Computed values

At the r2SCAN level, a 2D form of HfSSe shows a unit-cell edge length a of 3.702 Å, a unit-cell parameter b of 6.403 Å, an average distance from each atom to its closest neighbor of 2.583 Å, a z_max − z_min of the atomic positions of 3.187 Å, a shortest Se–neighbor distance in the first coordination shell of 2.663 Å and a distance from Se to its farthest first-shell neighbor of 2.669 Å. According to PBEsol, beta-Si3N4 (-1.2% isotropic strain within the (0001) plane) has a unit-cell edge length a of 7.533 Å, a unit cell dimension c of 2.926 Å, a theoretical density of 3.239 g/cm3, an average distance from each atom to its closest neighbor of 1.722 Å, a shortest Si–neighbor distance in the first coordination shell of 1.718 Å and a distance from Si to its farthest first-shell neighbor of 1.734 Å. When unstrained Si3N4 (β, P63/m) is measured, a = 7.59, c = 2.92 Å (powder, X-ray and electron diffraction) and the density is 3200 kg/m³. At the PBEsol level, Rb2CuSbCl6 [P-3m1] (at 4.5 GPa) shows a unit-cell edge length a of 6.828 Å, a unit cell dimension c of 5.744 Å, a theoretical density of 4.074 g/cm3, an average distance from each atom to its closest neighbor of 2.679 Å, a shortest Sb–neighbor distance in the first coordination shell of 2.597 Å and a distance from Sb to its farthest first-shell neighbor of 2.597 Å. At the PBEsol level, orthorhombic Ti2NbVO8 [Cmm2, #35] (pressurized to 6 GPa) shows a unit-cell edge length a of 6.472 Å, a unit-cell parameter b of 6.496 Å, a unit cell dimension c of 5.883 Å, a theoretical density of 4.936 g/cm3, an average distance from each atom to its closest neighbor of 1.937 Å and a shortest Nb–neighbor distance in the first coordination shell of 1.958 Å. At the PBEsol level, VNb3N4 [R-3m] (at 10 GPa) shows a unit-cell edge length a of 3.019 Å, a unit cell dimension c of 29.55 Å, a theoretical density of 8.236 g/cm3, an average distance from each atom to its closest neighbor of 2.122 Å, a shortest Nb–neighbor distance in the first coordination shell of 2.157 Å and a distance from Nb to its farthest first-shell neighbor of 2.164 Å. At the PBEsol level, tetragonal Y3Ge6N11 [P4bm, #100] (+1.5% isotropic strain within the (001) plane) shows a unit-cell edge length a of 10.38 Å, a unit cell dimension c of 5.084 Å, a theoretical density of 5.188 g/cm3, an average distance from each atom to its closest neighbor of 1.906 Å, a shortest N–neighbor distance in the first coordination shell of 1.788 Å and a distance from N to its farthest first-shell neighbor of 1.873 Å. According to PBEsol, a sheet of CrI3 has a unit-cell edge length a of 6.815 Å, an average distance from each atom to its closest neighbor of 2.689 Å, a z_max − z_min of the atomic positions of 3.083 Å, a shortest Cr–neighbor distance in the first coordination shell of 2.689 Å and a distance from Cr to its farthest first-shell neighbor of 2.689 Å. At the PBE level, Fe6Co [C2/m] (+0.8% biaxial strain in the (001) plane) shows a unit-cell edge length a of 16.46 Å, a unit-cell parameter b of 4.052 Å, a unit cell dimension c of 2.453 Å, a theoretical density of 8.042 g/cm3, an average distance from each atom to its closest neighbor of 2.453 Å and a shortest Fe–neighbor distance in the first coordination shell of 2.453 Å. According to r2SCAN, orthorhombic ordered Zr0.75Ti0.25O2 [Amm2, #38] has a unit-cell edge length a of 3.559 Å, a unit-cell parameter b of 7.084 Å, a unit cell dimension c of 10.46 Å, a theoretical density of 5.662 g/cm3 and an average distance from each atom to its closest neighbor of 2.007 Å. According to PBEsol, MnFeCo3Ni3 [P-4m2] has a unit-cell edge length a of 3.511 Å, a unit cell dimension c of 6.906 Å, a theoretical density of 9.044 g/cm3 and an average distance from each atom to its closest neighbor of 2.448 Å. At the PBE level, tetragonal KLaTi2O6 [I-42m, #121] (-0.8% isotropic strain within the (001) plane) shows a unit-cell edge length a of 5.488 Å, a unit cell dimension c of 7.989 Å, a theoretical density of 5.104 g/cm3, an average distance from each atom to its closest neighbor of 2.097 Å, a shortest O–neighbor distance in the first coordination shell of 1.966 Å and a distance from O to its farthest first-shell neighbor of 1.997 Å. At the PBE level, rhombohedral SrCo5In [R-3m, #166] shows a unit-cell edge length a of 5.031 Å and a unit cell dimension c of 30.04 Å. According to PBE, monoclinic Y2FeSi2 [C2/m, #12] has a unit-cell edge length a of 10.53 Å, a unit-cell parameter b of 4.135 Å, a unit cell dimension c of 9.979 Å and a lattice parameter β (conventional cell) of 119.4 deg. According to PBEsol, GeSiO4 [Cmmm] (+1% biaxial strain in the (001) plane) has a unit-cell edge length a of 6.122 Å, a unit-cell parameter b of 6.190 Å, a unit cell dimension c of 2.770 Å, a theoretical density of 5.212 g/cm3, an average distance from each atom to its closest neighbor of 1.815 Å and a shortest Si–neighbor distance in the first coordination shell of 1.797 Å. According to PBE, rhombohedral Ru2Nb3N5 [R-3m, #166] (pressurized to 9 GPa) has a unit-cell edge length a of 3.188 Å, a unit cell dimension c of 34.44 Å, a theoretical density of 9.053 g/cm3, an average distance from each atom to its closest neighbor of 2.139 Å, a shortest N–neighbor distance in the first coordination shell of 2.078 Å and a distance from N to its farthest first-shell neighbor of 2.230 Å. At the r2SCAN+rVV10 level, monoclinic B2NAs [C2/m, #12] shows a unit-cell edge length a of 12.77 Å, a unit-cell parameter b of 2.637 Å, a unit cell dimension c of 5.336 Å and a lattice parameter β (conventional cell) of 105.9 deg. According to PBEsol, orthorhombic TiVSi4 [Amm2, #38] has a unit-cell edge length a of 3.552 Å, a unit-cell parameter b of 3.454 Å, a unit cell dimension c of 13.01 Å, a theoretical density of 4.392 g/cm3, an average distance from each atom to its closest neighbor of 2.468 Å and a shortest Si–neighbor distance in the first coordination shell of 2.389 Å. According to PBE, trigonal ordered Mg0.25Zn0.75O [P3m1, #156] (+2.4% isotropic strain within the (0001) plane) has a unit-cell edge length a of 3.371 Å, a unit cell dimension c of 10.26 Å, a theoretical density of 4.676 g/cm3, an average distance from each atom to its closest neighbor of 2.018 Å, a shortest Mg–neighbor distance in the first coordination shell of 2.010 Å and a distance from Mg to its farthest first-shell neighbor of 2.011 Å. At the PBE+D3(BJ) level, a 2D form of ordered W0.5Mo0.5S0.25Te1.75 shows a unit-cell edge length a of 3.399 Å, a unit-cell parameter b of 6.281 Å, an average distance from each atom to its closest neighbor of 2.661 Å, a z_max − z_min of the atomic positions of 10.71 Å, a shortest S–neighbor distance in the first coordination shell of 2.395 Å and a distance from S to its farthest first-shell neighbor of 2.402 Å. According to PBE, orthorhombic TaNbCN [Pmm2, #25] (-2% strain applied along the [010] axis) has a unit-cell edge length a of 3.015 Å, a unit-cell parameter b of 5.632 Å, a unit cell dimension c of 5.224 Å, a theoretical density of 11.23 g/cm3, an average distance from each atom to its closest neighbor of 2.219 Å and a shortest N–neighbor distance in the first coordination shell of 2.203 Å. According to PBEsol, a 2D form of ZrMoSe4 (uniaxial ΔL/L0 = +2% along the in-plane direction orthogonal to a shortest lattice vector) has a unit-cell edge length a of 3.413 Å, a unit-cell parameter b of 6.127 Å, an average distance from each atom to its closest neighbor of 2.572 Å, a z_max − z_min of the atomic positions of 3.418 Å, a shortest Zr–neighbor distance in the first coordination shell of 2.641 Å and a distance from Zr to its farthest first-shell neighbor of 2.726 Å. According to PBE+U, SrV4O10 [P-1] has a unit-cell edge length a of 6.290 Å, a unit-cell parameter b of 7.476 Å and a unit cell dimension c of 9.060 Å. At the r2SCAN level, a 2D form of ZrSnS4 shows a unit-cell edge length a of 3.669 Å, a unit-cell parameter b of 6.441 Å, an average distance from each atom to its closest neighbor of 2.560 Å, a z_max − z_min of the atomic positions of 2.906 Å, a shortest S–neighbor distance in the first coordination shell of 2.558 Å and a distance from S to its farthest first-shell neighbor of 2.624 Å. According to PBE, orthorhombic CuAlAsBr [I2_12_12_1, #24] (-0.8% isotropic strain within the (001) plane) has a unit-cell edge length a of 5.861 Å, a unit-cell parameter b of 6.059 Å, a theoretical density of 3.985 g/cm3, an average distance from each atom to its closest neighbor of 2.381 Å, a shortest Al–neighbor distance in the first coordination shell of 2.398 Å and a distance from Al to its farthest first-shell neighbor of 2.528 Å. According to PBEsol, NaAgH2O2 [Pma2] has a unit-cell edge length a of 6.239 Å, a unit-cell parameter b of 6.666 Å, a unit cell dimension c of 2.936 Å, a theoretical density of 4.485 g/cm3 and an average distance from each atom to its closest neighbor of 1.404 Å. At the PBE level, LiRhO2 [Fd-3m] shows a unit-cell edge length a of 8.567 Å, a theoretical density of 5.994 g/cm3 and an average distance from each atom to its closest neighbor of 2.110 Å. At the PBE level, Sn3Si [P3m1] (-2% biaxial strain in the (0001) plane) shows a unit-cell edge length a of 4.385 Å, a unit cell dimension c of 22.42 Å, a theoretical density of 5.127 g/cm3, an average distance from each atom to its closest neighbor of 2.687 Å, a shortest Si–neighbor distance in the first coordination shell of 2.625 Å and a distance from Si to its farthest first-shell neighbor of 2.666 Å. According to PBE, monoclinic Mg10GeBi [C2, #5] (pressurized to 1.5 GPa) has a unit-cell edge length a of 10.87 Å, a unit-cell parameter b of 5.428 Å, a unit cell dimension c of 9.459 Å, a theoretical density of 3.281 g/cm3, an average distance from each atom to its closest neighbor of 3.055 Å and a shortest Ge–neighbor distance in the first coordination shell of 3.025 Å. According to r2SCAN, trigonal ordered Ge0.4375Si0.5625 [P3m1, #156] has a unit-cell edge length a of 3.897 Å, a unit cell dimension c of 25.78 Å, a theoretical density of 3.727 g/cm3 and an average distance from each atom to its closest neighbor of 2.390 Å. According to PBEsol, a 2D form of MoS3 has a unit-cell edge length a of 4.448 Å, a unit-cell parameter b of 7.551 Å, an average distance from each atom to its closest neighbor of 2.189 Å, a z_max − z_min of the atomic positions of 6.146 Å, a shortest S–neighbor distance in the first coordination shell of 2.096 Å and a distance from S to its farthest first-shell neighbor of 2.467 Å. According to rev-vdW-DF2, Ge2SbGaTe5 [P3m1] (-0.75% biaxial strain in the (0001) plane) has a unit-cell edge length a of 4.163 Å, a unit cell dimension c of 16.91 Å, a theoretical density of 6.377 g/cm3, an average distance from each atom to its closest neighbor of 2.920 Å, a shortest Sb–neighbor distance in the first coordination shell of 2.997 Å and a distance from Sb to its farthest first-shell neighbor of 3.179 Å. At the rev-vdW-DF2 level, trigonal ordered W0.5Mo0.5Te2 [P-3m1, #164] (-1% isotropic strain within the (0001) plane) shows a unit-cell edge length a of 3.499 Å, a unit cell dimension c of 28.32 Å, a theoretical density of 8.738 g/cm3, an average distance from each atom to its closest neighbor of 2.728 Å, a shortest W–neighbor distance in the first coordination shell of 2.731 Å and a distance from W to its farthest first-shell neighbor of 2.731 Å.